{"formula": "Ba₂AgZn₃Ge₄", "sg": "P4̄m2", "xc": "r2SCAN", "mean imaginary part of the interband dielectric function from 800 to 2500 nm": 28}
{"formula": "CePdSn", "sg": "Pnma", "xc": "r2SCAN", "mean imaginary part of the interband dielectric function from 800 to 2500 nm": 25}